crystal  case  theory  remark  electric quadrupole coupling constant C_Q of the O-17 nucleus [MHz]
non-crystalline Ga-Zn oxide of metal composition Ga:Zn = 2:1  O atom (bonded to 2 Ga; 1.63 Å from the defect) at interstitial H (charge -1; as a hydroxyl; nearest metals Zn at 2.3 Å, Ga at 2.4 Å, Ga at 2.5 Å, Zn at 2.6 Å and Ga at 3.3 Å)  LAK on r2SCAN geometries  such values missed their lab check; a learned potential made the glass; it may ionize in a larger cell; metals trap two of the electrons  -3.95
amorphous InGaZnO4 (cooled at 270 K/ps)  O atom (bonded to 1 Ga and 3 Zn; 2.44 Å from the defect) at interstitial H (charge +1; as a hydroxyl; nearest metals Zn at 2.3 Å, Zn at 2.6 Å, In at 2.7 Å, Ga at 2.7 Å and Zn at 2.7 Å)  LAK on r2SCAN geometries  such values missed their lab check; a learned potential made the glass; the sign means little, as η is near 1  -1.53